Relaxed structures from a DFT study of K on B's site in Al7BN8 (Cm)

They can include metastable forms and reference structures, such as a clean host or a free molecule. Learned potentials proposed many of the starting structures, and made any amorphous part.

A periodic cell (Al105B14KN120, charge -1, atomic moments summing to 0.7 μB), relaxed in r2SCAN:
240
Lattice="9.7746 -9.1373 5.2844 -9.7746 -9.1373 -5.2844 4.8652 -9.1373 -10.5552" pbc="T T T"
N -1.618 -20.351 -13.455
N -1.62 -16.202 -13.453
Al -4.971 -16.636 -13.19
Al 0.023 -22.851 -13.124
Al 0.022 -13.699 -13.124
K -2.405 -18.277 -12.39
N 0.865 -21.361 -12.266
N 0.501 -18.275 -12.282
N -4.247 -15.223 -12.276
N 0.865 -15.189 -12.266
Al -2.39 -15.074 -12.289
N 2.999 -21.334 -10.665
N 2.999 -15.215 -10.665
N -1.93 -12.165 -10.662
Al -4.911 -15.226 -10.557
Al -0.038 -12.185 -10.559
N 3.116 -24.366 -10.536
Al 0.113 -21.317 -10.534
N 3.097 -18.275 -10.544
N -1.778 -15.232 -10.537
Al 0.113 -15.233 -10.534
N 3.117 -12.183 -10.536
Al 4.871 -9.138 -10.537
Al 0.003 -18.274 -10.442
N -1.763 -18.274 -10.026
Al 2.436 -10.699 -9.673
N 5.492 -25.905 -9.624
Al 2.474 -22.873 -9.644
N 5.498 -22.829 -9.626
N 0.653 -19.814 -9.613
Al 2.504 -19.781 -9.639
N 5.475 -19.817 -9.629
Al 2.505 -16.769 -9.639
N -4.305 -16.718 -9.622
N 0.653 -16.735 -9.613
N 5.474 -16.733 -9.629
N -4.287 -13.73 -9.643
Al -2.404 -13.727 -9.638
N 0.592 -13.675 -9.634
Al 2.474 -13.676 -9.644
N 5.498 -13.72 -9.625
N 0.572 -10.683 -9.645
N 5.492 -10.645 -9.624
Al -2.404 -16.678 -9.515
Al 4.939 -22.831 -7.852
Al 0.049 -19.82 -7.854
Al 0.049 -16.729 -7.854
Al -4.825 -13.694 -7.862
Al 0.046 -13.723 -7.856
Al 4.94 -13.719 -7.852
Al 4.803 -10.777 -7.905
Al -4.824 -10.669 -7.862
Al 0.061 -10.649 -7.857
N 3.018 -22.958 -7.801
N 7.884 -22.558 -7.762
N 7.904 -19.882 -7.795
Al 4.934 -19.778 -7.849
Al 9.819 -19.805 -7.849
N 3.026 -19.667 -7.793
N 3.026 -16.883 -7.793
Al 4.934 -16.773 -7.848
N 7.904 -16.669 -7.795
Al 9.818 -16.746 -7.849
N 7.885 -13.993 -7.761
N -1.861 -13.816 -7.793
N 3.019 -13.591 -7.8
N -6.74 -10.778 -7.825
N 2.929 -10.843 -7.821
N -1.855 -10.531 -7.798
N 2.929 -7.432 -7.822
N -1.872 -16.541 -7.693
N 0.644 -21.326 -6.979
Al 2.482 -21.312 -6.98
N 5.675 -21.298 -7.009
B 7.331 -21.28 -7.013
N 10.412 -21.315 -6.987
N 0.793 -18.275 -7.017
B 2.436 -18.275 -7.001
N 5.522 -18.275 -6.983
Al 7.359 -18.276 -6.969
N 10.577 -18.275 -7.004
N 5.675 -15.252 -7.009
B 7.331 -15.27 -7.013
N -4.087 -15.218 -6.997
B -2.435 -15.23 -6.956
N 0.644 -15.224 -6.979
Al 2.482 -15.238 -6.979
N 10.412 -15.235 -6.987
Al 7.384 -12.34 -7.005
B -7.313 -12.218 -7.033
N -4.236 -12.184 -7.005
Al -2.398 -12.177 -6.981
N 0.788 -12.194 -7.01
B 2.402 -12.198 -7.009
N 5.528 -12.189 -6.992
N -4.065 -9.137 -7.03
B -2.426 -9.137 -7.003
N 0.666 -9.138 -7.002
Al 2.515 -9.137 -6.983
N 4.979 -9.137 -7.012
N -6.798 -12.234 -5.539
N 2.96 -18.275 -5.406
N 12.737 -18.275 -5.377
N -1.924 -15.208 -5.353
N 7.844 -15.247 -5.377
N 2.959 -12.179 -5.405
N -1.864 -9.137 -5.424
N 2.959 -6.095 -5.405
N 3.124 -21.318 -5.257
Al 5.001 -21.314 -5.253
Al 0.109 -18.275 -5.258
Al 4.861 -18.275 -5.271
Al 9.861 -18.275 -5.256
Al -0.024 -15.226 -5.267
N 3.124 -15.232 -5.257
Al 5.001 -15.236 -5.253
Al 9.737 -15.228 -5.274
Al -4.899 -12.169 -5.281
N -1.752 -12.195 -5.258
Al 0.11 -12.196 -5.254
Al 4.864 -12.186 -5.272
N 7.997 -12.18 -5.253
Al -4.733 -9.138 -5.263
Al 0.016 -9.137 -5.285
Al 0.11 -6.078 -5.254
N 7.993 -18.275 -5.245
N -6.635 -9.138 -5.236
N 3.025 -9.137 -5.202
Al 4.884 -9.137 -5.14
Al -7.249 -10.743 -4.473
Al -7.249 -7.533 -4.472
N 0.599 -19.82 -4.357
Al 2.481 -19.826 -4.371
N 5.484 -19.769 -4.354
Al 7.363 -19.763 -4.351
Al -2.401 -16.781 -4.358
N 5.484 -16.781 -4.354
Al 7.364 -16.787 -4.351
N 0.599 -16.729 -4.357
Al 2.481 -16.723 -4.371
N 10.347 -16.729 -4.361
Al 12.211 -16.713 -4.389
N 0.61 -13.733 -4.357
Al 2.485 -13.736 -4.381
N 5.487 -13.682 -4.359
Al 7.37 -13.685 -4.354
N -4.186 -10.677 -4.422
Al -2.344 -10.679 -4.39
N -4.187 -7.598 -4.422
Al -2.345 -7.595 -4.391
N 0.61 -4.542 -4.357
Al 2.485 -4.538 -4.381
N -4.302 -13.67 -4.347
Al -2.415 -13.659 -4.346
N 10.366 -13.738 -4.349
Al 2.449 -10.655 -4.338
N 5.469 -10.694 -4.338
N 0.579 -10.647 -4.345
N 0.579 -7.628 -4.345
Al 2.449 -7.619 -4.338
Al 7.37 -10.733 -4.231
Al -4.739 -10.761 -2.653
Al -4.74 -7.515 -2.653
Al 0.07 -16.766 -2.577
Al 9.836 -16.764 -2.572
Al 4.95 -16.742 -2.577
N 3.032 -13.806 -2.558
Al 0.071 -13.692 -2.584
Al 4.95 -13.716 -2.578
Al 9.82 -13.689 -2.572
Al 0.047 -10.667 -2.562
Al 4.94 -10.66 -2.551
Al 0.047 -7.607 -2.562
Al 4.94 -7.614 -2.551
Al 0.071 -4.583 -2.584
N 3.032 -4.468 -2.558
N -1.85 -16.883 -2.513
N 7.92 -16.881 -2.513
N 3.035 -16.635 -2.541
N -1.835 -13.583 -2.516
N 7.913 -13.596 -2.509
N -1.864 -10.772 -2.515
N 3.026 -10.535 -2.509
N 3.026 -7.739 -2.509
N -1.865 -7.503 -2.515
N -1.836 -4.691 -2.516
N 7.902 -10.871 -2.409
N 0.81 -15.224 -1.752
N 0.81 -3.051 -1.752
N 0.661 -18.275 -1.702
Al 2.508 -18.275 -1.701
Al -2.388 -15.226 -1.709
B 2.461 -15.195 -1.748
N 5.538 -15.227 -1.721
Al 7.376 -15.234 -1.696
N 10.562 -15.218 -1.725
B 12.176 -15.214 -1.725
B -2.42 -12.214 -1.695
N 0.655 -12.181 -1.713
Al 2.495 -12.185 -1.7
N 5.687 -12.193 -1.712
B 7.339 -12.181 -1.671
Al -2.464 -9.137 -1.703
N 0.815 -9.137 -1.731
B 2.444 -9.137 -1.708
N 5.539 -9.137 -1.713
Al 7.387 -9.137 -1.704
B -2.42 -6.061 -1.695
N 0.655 -6.093 -1.713
Al 2.496 -6.089 -1.699
Al -2.389 -3.048 -1.709
N 2.976 -15.178 -0.255
N 7.85 -12.204 -0.069
N 2.978 -9.137 -0.122
Al 0.13 -15.22 0.008
Al 4.876 -15.243 0.003
N 8.022 -15.217 0.027
Al 0.019 -12.191 0.011
N 3.124 -12.178 0.029
Al 5 -12.19 0.038
Al 9.75 -12.186 0.018
Al 0.113 -9.138 0.019
Al 4.879 -9.137 0.007
N 8.006 -9.137 0.036
Al 0.019 -6.083 0.011
N 3.125 -6.097 0.03
Al 5 -6.085 0.038
Al 0.131 -3.054 0.008
Al 7.36 -13.753 0.939
Al 2.521 -13.687 0.926
N 5.472 -13.742 0.937
Al 2.493 -10.684 0.919
N 5.491 -10.635 0.928
Al 7.373 -10.631 0.927
Al 2.493 -7.59 0.92
N 5.491 -7.64 0.928
Al 2.522 -4.588 0.927
Al 9.844 -10.646 2.707
N 7.925 -10.529 2.771
B 7.341 -9.137 3.562

A periodic cell (Al105B14KN120, atomic moments summing to 1.4 μB), relaxed in r2SCAN:
240
Lattice="9.7746 -9.1373 5.2844 -9.7746 -9.1373 -5.2844 4.8652 -9.1373 -10.5552" pbc="T T T"
N -1.623 -20.333 -13.436
N -1.626 -16.221 -13.433
Al -4.975 -16.637 -13.184
Al 0.045 -22.872 -13.124
Al 0.043 -13.678 -13.124
K -2.377 -18.278 -12.461
N 0.859 -21.37 -12.264
N 0.503 -18.275 -12.279
N -4.244 -15.223 -12.276
N 0.859 -15.18 -12.264
Al -2.4 -15.051 -12.266
N 2.993 -21.334 -10.666
N 2.993 -15.214 -10.666
N -1.928 -12.168 -10.668
Al -4.913 -15.227 -10.553
Al -0.035 -12.182 -10.555
N 3.12 -24.368 -10.531
Al 0.116 -21.321 -10.527
Al 4.881 -21.325 -10.545
N 3.098 -18.274 -10.54
N -1.774 -15.231 -10.535
Al 0.115 -15.228 -10.527
Al 4.88 -15.224 -10.544
N 3.12 -12.181 -10.531
Al 4.868 -9.137 -10.535
Al -0.008 -18.274 -10.439
N -1.786 -18.274 -10.084
Al 2.435 -10.698 -9.668
N 5.499 -25.905 -9.617
Al 2.475 -22.875 -9.641
N 5.498 -22.826 -9.625
N 0.647 -19.81 -9.613
Al 2.502 -19.78 -9.635
N 5.475 -19.818 -9.628
Al 2.502 -16.769 -9.635
N -4.306 -16.715 -9.62
N 0.648 -16.738 -9.613
N 5.475 -16.731 -9.628
N -4.284 -13.731 -9.643
Al -2.402 -13.726 -9.632
N 0.594 -13.672 -9.631
Al 2.475 -13.674 -9.641
N 5.499 -13.723 -9.625
N 0.572 -10.682 -9.641
N 5.499 -10.644 -9.617
Al -2.406 -16.685 -9.522
Al 4.936 -22.829 -7.852
Al -4.821 -13.698 -7.863
Al 0.05 -13.723 -7.852
Al 4.936 -13.719 -7.852
Al 4.799 -10.774 -7.899
Al -4.818 -10.671 -7.863
Al 0.061 -10.648 -7.854
N 3.02 -22.958 -7.798
N 7.902 -22.573 -7.778
N 7.908 -19.889 -7.793
Al 0.053 -19.82 -7.849
Al 4.937 -19.777 -7.848
Al 9.824 -19.8 -7.847
N 3.029 -19.668 -7.791
N 3.029 -16.881 -7.791
Al 4.937 -16.772 -7.848
Al 0.053 -16.729 -7.849
N 7.908 -16.66 -7.793
Al 9.825 -16.749 -7.847
N 7.903 -13.977 -7.778
N -1.857 -13.82 -7.793
N 3.02 -13.591 -7.798
N -6.736 -10.781 -7.814
N 2.931 -10.839 -7.819
N -1.855 -10.53 -7.797
N 2.931 -7.435 -7.819
N -1.868 -16.549 -7.701
N 0.648 -21.325 -6.978
Al 2.485 -21.311 -6.976
N 5.684 -21.302 -7.009
B 7.331 -21.276 -7.007
N 10.42 -21.306 -6.98
N 0.798 -18.274 -7.014
B 2.439 -18.274 -6.998
N 5.525 -18.274 -6.983
Al 7.361 -18.275 -6.967
N 10.582 -18.275 -7
B 7.331 -15.274 -7.007
N -4.083 -15.22 -6.998
B -2.432 -15.235 -6.959
N 0.648 -15.224 -6.978
Al 2.485 -15.238 -6.976
N 5.684 -15.247 -7.009
N 10.42 -15.243 -6.98
Al 7.374 -12.364 -6.979
B -7.311 -12.217 -7.033
N -4.229 -12.186 -7.01
Al -2.391 -12.18 -6.983
N 0.79 -12.194 -7.008
B 2.402 -12.198 -7.004
N 5.531 -12.188 -6.992
N -4.067 -9.137 -7.027
B -2.427 -9.137 -7.006
N 0.664 -9.137 -6.999
Al 2.51 -9.137 -6.98
N 5.003 -9.137 -7.01
N -6.781 -12.243 -5.514
N 2.964 -18.274 -5.4
N 12.74 -18.275 -5.372
N -1.919 -15.214 -5.356
N 7.847 -15.243 -5.383
N 2.959 -12.179 -5.404
N -1.873 -9.137 -5.42
N 2.959 -6.094 -5.404
N 3.128 -21.318 -5.254
Al 5.005 -21.314 -5.251
Al 0.115 -18.275 -5.254
Al 4.865 -18.274 -5.27
Al 9.863 -18.274 -5.253
Al -0.019 -15.228 -5.265
N 3.128 -15.23 -5.254
Al 5.005 -15.234 -5.251
Al 9.74 -15.23 -5.271
Al -4.879 -12.184 -5.292
N -1.752 -12.196 -5.258
Al 0.113 -12.197 -5.253
Al 4.862 -12.184 -5.268
N 8 -12.179 -5.25
Al -4.729 -9.137 -5.264
Al 0.012 -9.137 -5.283
Al 0.112 -6.077 -5.253
N 7.996 -18.274 -5.245
N -6.632 -9.137 -5.228
N 3.033 -9.137 -5.205
Al 4.896 -9.136 -5.141
Al -7.26 -10.74 -4.5
Al -7.26 -7.535 -4.496
N 0.605 -19.82 -4.352
Al 2.486 -19.826 -4.368
N 5.487 -19.769 -4.354
Al 7.366 -19.762 -4.352
Al -2.396 -16.783 -4.355
N 5.487 -16.779 -4.354
Al 7.367 -16.787 -4.351
N 0.605 -16.729 -4.352
Al 2.486 -16.722 -4.368
N 10.347 -16.729 -4.357
Al 12.21 -16.714 -4.384
N 0.611 -13.734 -4.354
Al 2.486 -13.737 -4.378
N 5.491 -13.679 -4.359
N -4.198 -10.684 -4.416
Al -2.342 -10.683 -4.391
N -4.199 -7.59 -4.415
Al -2.344 -7.591 -4.391
N 0.61 -4.54 -4.354
Al 2.486 -4.536 -4.378
N -4.291 -13.676 -4.346
Al -2.403 -13.666 -4.348
Al 7.373 -13.685 -4.347
N 10.368 -13.739 -4.347
Al 2.45 -10.652 -4.339
N 5.469 -10.695 -4.336
N 0.577 -10.646 -4.345
N 0.577 -7.628 -4.345
Al 2.45 -7.621 -4.339
Al 7.368 -10.725 -4.237
Al 0.075 -16.766 -2.574
Al 9.836 -16.764 -2.569
Al 4.956 -16.739 -2.579
Al 0.075 -13.693 -2.581
Al 4.954 -13.712 -2.579
Al 9.824 -13.688 -2.568
Al -4.693 -10.757 -2.64
Al 0.048 -10.668 -2.562
Al 4.94 -10.657 -2.55
Al 0.048 -7.606 -2.562
Al 4.94 -7.615 -2.551
Al -4.698 -7.517 -2.639
Al 0.074 -4.581 -2.58
N -1.842 -16.884 -2.51
N 7.92 -16.881 -2.512
N 3.038 -16.63 -2.53
N 3.034 -13.812 -2.549
N -1.834 -13.586 -2.512
N 7.917 -13.591 -2.509
N -1.872 -10.774 -2.514
N 3.025 -10.533 -2.511
N 3.025 -7.74 -2.511
N -1.873 -7.5 -2.514
N -1.835 -4.689 -2.512
N 3.034 -4.462 -2.549
N 7.906 -10.862 -2.417
N 0.667 -18.275 -1.695
Al 2.512 -18.274 -1.704
Al -2.381 -15.233 -1.705
N 0.818 -15.225 -1.743
B 2.464 -15.194 -1.748
N 5.545 -15.224 -1.726
Al 7.384 -15.231 -1.698
N 10.565 -15.217 -1.724
B 12.177 -15.212 -1.72
B -2.414 -12.221 -1.693
N 0.655 -12.181 -1.712
Al 2.496 -12.181 -1.701
N 5.692 -12.19 -1.714
B 7.342 -12.176 -1.674
Al -2.45 -9.137 -1.696
N 0.812 -9.137 -1.73
B 2.444 -9.137 -1.709
N 5.54 -9.136 -1.711
Al 7.387 -9.137 -1.697
B -2.415 -6.054 -1.693
N 0.655 -6.093 -1.711
Al 2.496 -6.093 -1.701
Al -2.381 -3.042 -1.704
N 0.819 -3.049 -1.743
N 2.992 -15.17 -0.23
N 7.855 -12.198 -0.072
N 2.979 -9.137 -0.121
Al 0.129 -15.217 0.013
Al 4.895 -15.228 -0.008
N 8.022 -15.215 0.027
N 3.131 -12.169 0.025
Al 5.007 -12.183 0.037
Al 9.755 -12.183 0.02
Al 0.115 -9.137 0.022
Al 4.881 -9.137 0.01
N 8.013 -9.137 0.039
N 3.131 -6.106 0.025
Al 5.008 -6.091 0.037
Al 0.129 -3.057 0.013
Al 2.516 -13.664 0.917
N 5.482 -13.736 0.938
Al 7.37 -13.746 0.937
Al 2.493 -10.681 0.919
N 5.496 -10.633 0.932
Al 7.379 -10.628 0.929
Al 2.494 -7.593 0.919
N 5.496 -7.641 0.932
Al 2.517 -4.611 0.917
Al 9.849 -10.646 2.71
N 7.932 -10.527 2.774
B 7.346 -9.137 3.564

A periodic cell (Al105B14KN120, charge +1, atomic moments summing to 0.7 μB), relaxed in r2SCAN:
240
Lattice="9.7746 -9.1373 5.2844 -9.7746 -9.1373 -5.2844 4.8652 -9.1373 -10.5552" pbc="T T T"
N -1.653 -20.275 -13.406
N -1.628 -16.245 -13.426
Al -4.984 -16.644 -13.189
Al 0.033 -22.867 -13.124
Al 0.056 -13.666 -13.128
N 0.852 -21.362 -12.265
N 0.501 -18.276 -12.276
K -2.367 -18.239 -12.317
N -4.244 -15.233 -12.277
N 0.849 -15.178 -12.264
Al -2.411 -15.034 -12.261
N 2.986 -21.337 -10.662
N 2.984 -15.213 -10.665
N -1.925 -12.175 -10.671
Al -4.921 -15.23 -10.556
Al -0.03 -12.178 -10.553
N 3.117 -24.37 -10.529
Al 0.118 -21.327 -10.53
Al 4.875 -21.327 -10.545
N 3.085 -18.276 -10.536
N -1.773 -15.245 -10.538
Al 0.124 -15.222 -10.524
Al 4.878 -15.221 -10.543
N 3.118 -12.181 -10.529
Al 4.865 -9.143 -10.539
Al 0.105 -18.277 -10.448
N -1.728 -18.276 -9.989
Al 2.438 -10.696 -9.668
N 5.495 -25.907 -9.618
Al 2.471 -22.88 -9.638
N 5.495 -22.826 -9.624
N 0.647 -19.815 -9.6
Al 2.517 -19.788 -9.624
N 5.469 -19.819 -9.626
Al 2.518 -16.765 -9.624
N -4.295 -16.733 -9.629
N 0.647 -16.737 -9.6
N 5.466 -16.732 -9.626
N -4.28 -13.743 -9.643
Al -2.401 -13.719 -9.63
N 0.59 -13.673 -9.627
Al 2.475 -13.668 -9.635
N 5.493 -13.723 -9.623
N 0.574 -10.682 -9.638
N 5.49 -10.644 -9.622
Al -2.426 -16.623 -9.478
Al 4.933 -22.834 -7.853
Al -4.827 -13.698 -7.862
Al 4.806 -10.776 -7.904
Al -4.821 -10.673 -7.862
Al 0.057 -10.648 -7.853
N 3.02 -22.966 -7.795
N 7.913 -22.589 -7.791
N 7.905 -19.9 -7.791
Al 0.077 -19.822 -7.826
Al 4.94 -19.781 -7.843
Al 9.824 -19.798 -7.844
N 3.03 -19.672 -7.782
N 3.029 -16.881 -7.782
Al 4.94 -16.773 -7.842
Al 0.079 -16.73 -7.825
N 7.904 -16.663 -7.793
Al 9.82 -16.747 -7.845
N 7.894 -13.974 -7.771
N -1.859 -13.831 -7.79
Al 0.054 -13.721 -7.846
Al 4.937 -13.719 -7.849
N 3.019 -13.587 -7.794
N -6.737 -10.784 -7.814
N 2.931 -10.835 -7.814
N -1.857 -10.534 -7.797
N 2.925 -7.442 -7.817
N -1.846 -16.58 -7.697
N 0.652 -21.333 -6.971
Al 2.49 -21.32 -6.969
N 5.688 -21.311 -7.007
B 7.329 -21.272 -7.004
N 10.421 -21.303 -6.978
N 0.806 -18.276 -7.002
B 2.446 -18.275 -6.983
N 5.526 -18.279 -6.98
Al 7.361 -18.277 -6.966
N 10.58 -18.273 -7
B 7.328 -15.271 -7.007
N -4.078 -15.226 -7.001
N 0.652 -15.219 -6.969
Al 2.491 -15.232 -6.968
N 5.681 -15.248 -7.005
N 10.414 -15.239 -6.981
Al 7.374 -12.341 -6.999
B -7.315 -12.215 -7.027
N -4.234 -12.19 -7.007
Al -2.397 -12.18 -6.98
N 0.789 -12.192 -7.005
B 2.403 -12.196 -7.001
N 5.526 -12.189 -6.989
N -4.07 -9.137 -7.028
B -2.433 -9.138 -7.005
N 0.653 -9.138 -6.996
Al 2.496 -9.141 -6.978
N 4.999 -9.139 -7.009
B -2.439 -15.215 -6.944
N -6.793 -12.235 -5.512
N 2.966 -18.275 -5.395
N 12.738 -18.274 -5.375
N -1.922 -15.214 -5.365
N 7.846 -15.245 -5.38
N 2.957 -12.176 -5.395
N -1.883 -9.137 -5.419
N 2.956 -6.102 -5.4
Al 4.867 -18.277 -5.267
Al 9.864 -18.275 -5.252
Al -0.018 -15.226 -5.258
Al 9.739 -15.232 -5.271
Al -4.893 -12.18 -5.288
N -1.756 -12.197 -5.257
Al 0.107 -12.197 -5.25
Al 4.856 -12.186 -5.275
N 8 -12.176 -5.253
Al -4.735 -9.141 -5.268
Al 0.001 -9.139 -5.282
Al 0.107 -6.079 -5.253
N 3.129 -21.324 -5.249
Al 5.004 -21.32 -5.248
Al 0.118 -18.275 -5.24
N 7.997 -18.278 -5.245
N 3.129 -15.228 -5.247
Al 5.004 -15.234 -5.249
N -6.634 -9.142 -5.234
N 3.006 -9.137 -5.198
Al 4.847 -9.14 -5.143
Al -7.261 -10.736 -4.469
Al -7.274 -7.557 -4.517
Al 2.487 -19.831 -4.364
N 5.488 -19.775 -4.353
Al 7.366 -19.763 -4.351
N 5.486 -16.78 -4.352
Al 7.365 -16.79 -4.352
Al 2.488 -16.72 -4.362
N 10.345 -16.73 -4.356
Al 12.207 -16.717 -4.387
Al 2.483 -13.738 -4.372
N 5.491 -13.674 -4.358
Al 7.371 -13.694 -4.354
N -4.203 -10.681 -4.414
Al -2.351 -10.685 -4.389
N -4.209 -7.586 -4.417
Al -2.345 -7.59 -4.396
N 0.605 -4.545 -4.351
Al 2.481 -4.54 -4.373
N 0.605 -19.824 -4.35
Al -2.4 -16.781 -4.346
N 0.605 -16.726 -4.347
N -4.297 -13.674 -4.347
Al -2.411 -13.662 -4.345
N 0.608 -13.731 -4.348
N 10.364 -13.739 -4.344
Al 2.433 -10.656 -4.335
N 5.479 -10.681 -4.345
N 0.566 -10.646 -4.342
N 0.563 -7.629 -4.342
Al 2.43 -7.62 -4.333
Al 7.349 -10.797 -4.201
Al 0.073 -16.766 -2.57
Al 9.831 -16.766 -2.57
Al 4.954 -16.741 -2.579
Al 0.07 -13.693 -2.576
Al 4.952 -13.713 -2.581
Al 9.825 -13.691 -2.566
Al -4.736 -10.765 -2.649
Al 0.044 -10.669 -2.56
Al 0.04 -7.607 -2.56
Al -4.663 -7.524 -2.639
Al 0.072 -4.582 -2.577
N -1.844 -16.881 -2.507
N 7.917 -16.881 -2.513
N 3.036 -16.627 -2.522
N 3.033 -13.815 -2.54
N -1.84 -13.585 -2.511
N 7.914 -13.581 -2.507
N -1.873 -10.777 -2.513
Al 4.933 -10.654 -2.548
N 3.024 -10.535 -2.512
N 3.023 -7.739 -2.511
Al 4.931 -7.619 -2.546
N -1.885 -7.5 -2.514
N -1.84 -4.691 -2.511
N 3.032 -4.467 -2.548
N 7.927 -10.831 -2.415
N 0.665 -18.275 -1.696
Al 2.509 -18.281 -1.705
Al -2.387 -15.231 -1.702
N 0.82 -15.225 -1.738
B 2.46 -15.2 -1.749
N 5.545 -15.223 -1.729
Al 7.382 -15.232 -1.702
N 10.563 -15.221 -1.722
B 12.174 -15.218 -1.718
B -2.423 -12.219 -1.696
N 0.652 -12.181 -1.71
Al 2.491 -12.182 -1.7
N 5.697 -12.185 -1.718
B 7.337 -12.197 -1.664
Al -2.439 -9.145 -1.702
N 0.808 -9.137 -1.729
B 2.439 -9.136 -1.705
N 5.539 -9.137 -1.707
Al 7.383 -9.138 -1.664
B -2.416 -6.051 -1.694
N 0.648 -6.096 -1.71
Al 2.489 -6.091 -1.697
N 0.814 -3.052 -1.743
Al -2.38 -3.039 -1.7
N 2.996 -15.171 -0.208
N 7.854 -12.195 -0.082
N 2.975 -9.136 -0.121
Al 0.123 -15.218 0.014
Al 4.899 -15.221 -0.015
N 8.017 -15.214 0.024
N 3.131 -12.165 0.023
Al 5.007 -12.179 0.036
Al 9.758 -12.186 0.025
Al 0.112 -9.138 0.024
Al 4.876 -9.135 0.016
N 3.126 -6.102 0.027
Al 5.001 -6.09 0.04
Al 0.129 -3.056 0.014
N 8.015 -9.136 0.055
Al 2.511 -13.656 0.908
N 5.486 -13.732 0.934
Al 7.373 -13.746 0.935
Al 2.488 -10.68 0.918
N 5.495 -10.632 0.933
Al 7.376 -10.628 0.938
Al 2.487 -7.59 0.921
N 5.494 -7.639 0.933
Al 2.513 -4.602 0.921
Al 9.849 -10.647 2.713
N 7.932 -10.529 2.776
B 7.343 -9.136 3.567
